Relaxed structures from a DFT study of Al(CH3)2Cl adsorbed on Al-terminated Al3Ta(110) precovered with 8.6 CH3 per nm²

They can include metastable forms and reference structures, such as a clean host or a free molecule. Learned potentials proposed many of the starting structures, and made any amorphous part.

A slab (Al67C14ClH42Ta18), relaxed in rev-vdW-DF2 with the first 48 atoms held:
142
Lattice="10.8783 0 0 -2.7196 12.8247 0 0 0 27.5" pbc="T T F"
Al 1.36 2.138 6
Al 4.079 2.138 6
Al 6.799 2.138 6
Al 9.518 2.138 6
Al -1.36 6.412 6
Al 1.36 6.412 6
Al 4.079 6.412 6
Al 6.799 6.412 6
Al -1.36 10.687 6
Al 1.36 10.687 6
Al 4.079 10.687 6
Al 6.799 10.687 6
Al 0 0 7.36
Ta 2.72 0 7.36
Al 5.439 0 7.36
Ta 8.159 0 7.36
Ta 0 4.275 7.36
Al 2.72 4.275 7.36
Ta 5.439 4.275 7.36
Al 8.159 4.275 7.36
Al 0 8.55 7.36
Ta 2.72 8.55 7.36
Al 5.439 8.55 7.36
Ta 8.159 8.55 7.36
Al 1.36 2.138 8.72
Al 4.079 2.138 8.72
Al 6.799 2.138 8.72
Al 9.518 2.138 8.72
Al -1.36 6.412 8.72
Al 1.36 6.412 8.72
Al 4.079 6.412 8.72
Al 6.799 6.412 8.72
Al -1.36 10.687 8.72
Al 1.36 10.687 8.72
Al 4.079 10.687 8.72
Al 6.799 10.687 8.72
Ta 0 0 10.079
Al 2.72 0 10.079
Ta 5.439 0 10.079
Al 8.159 0 10.079
Al 0 4.275 10.079
Ta 2.72 4.275 10.079
Al 5.439 4.275 10.079
Ta 8.159 4.275 10.079
Ta 0 8.55 10.079
Al 2.72 8.55 10.079
Ta 5.439 8.55 10.079
Al 8.159 8.55 10.079
Al 9.51 2.105 11.413
Al 4.065 6.453 11.377
Al 6.785 6.451 11.438
Al -1.336 10.693 11.385
Al 4.088 10.686 11.417
Al 6.81 10.682 11.428
Al 1.372 2.114 11.469
Al 4.103 2.147 11.525
Al -1.356 6.416 11.456
Al 1.357 6.392 11.468
Al 1.366 10.685 11.471
Al 6.827 2.139 11.67
Ta 5.406 4.375 12.686
Ta 8.175 8.594 12.672
Ta 5.49 12.715 12.718
Ta 2.731 8.554 12.785
Al 5.471 8.601 12.824
Ta 0.034 12.801 12.85
Ta -0.084 4.207 12.894
Al 2.655 4.291 12.931
Al 8.092 4.43 12.91
Al -2.695 12.744 12.886
Al 2.755 12.803 12.898
Al 0.015 8.508 12.962
Al 9.365 2.208 13.965
Al 4.067 6.343 13.959
Al -1.403 10.636 14.049
Al 1.391 1.991 14.249
Al 9.434 6.62 14.225
Al 4.07 10.827 14.18
Al 4.187 2.343 14.319
Al 1.248 6.309 14.278
Al 6.749 6.5 14.263
Al 6.786 10.477 14.263
Al 1.324 10.589 14.263
H 2.995 8.701 14.924
H 5.382 12.814 14.915
Al 6.458 3.411 14.972
C 3.747 7.89 15.188
C 8.811 0.795 15.263
C -0.688 3.901 15.268
H 4.676 8.403 15.431
H 5.006 0.652 15.529
H 6.631 1.118 15.47
H 9.675 0.237 15.636
H 9.479 4.666 15.576
Al 2.604 0.004 15.66
C 5.642 1.539 15.659
H 0.263 4.134 15.745
H 9.844 3.016 15.84
H 2.483 3.953 15.795
C 3.381 3.345 15.936
H 8.285 1.234 16.122
H 4.199 4.072 16.096
H 3.317 7.487 16.11
H 0.054 9.246 16.115
C 0.962 9.86 16.126
C 3.708 11.137 16.139
C 6.316 6.602 16.241
C -1.458 7.056 16.205
C 6.534 10.121 16.236
C 0.988 1.703 16.29
C 1.522 6.212 16.29
H 8.62 7.8 16.323
Cl -1.739 11.349 16.3
H 2.767 11.666 16.302
H -0.032 1.339 16.43
H 1.806 9.204 16.372
H 5.381 6.075 16.492
H -0.52 7.526 16.507
H 5.611 9.584 16.472
H 4.506 11.777 16.54
H 2.481 5.778 16.599
H 6.206 7.646 16.553
H 7.374 9.495 16.566
H 5.551 1.802 16.721
H 1.047 2.722 16.688
H 1.452 7.217 16.727
H 3.672 10.222 16.743
C 7.248 3.664 16.79
H 0.73 5.618 16.765
H 6.534 11.035 16.845
H 3.269 2.764 16.858
H 8.025 4.423 16.908
H 7.108 6.173 16.858
H 9.23 6.232 16.908
H 0.862 10.571 16.951
H 1.567 1.154 17.05
H 7.635 2.716 17.193
H 6.402 3.958 17.438
C 3.5 0.118 17.465
H 1.742 12.435 17.597
H 3.643 1.154 17.805
H 0.07 12.467 18.164
